Computed values

| crystal | system | method | remark | E_bind (> 0 if bound) relative to interstitial H 4.9 Å into amorphous InGa₃Zn₂O₈, E_F at CBM (a-InGa₃Zn₂O₈) [eV] |
|---|---|---|---|---|
| carbon substituting for oxygen together with added hydrogen near the amorphous HfO₂/amorphous InGa₃Zn₂O₈ interface | 6.8 Å into the amorphous InGa3Zn2O8 from interface 2 | HSE | one site in one model; the defect moves or rebonds away from this site; an unsure charge correction; includes a wider rearrangement of the stack; not checked against measurements | -0.10 |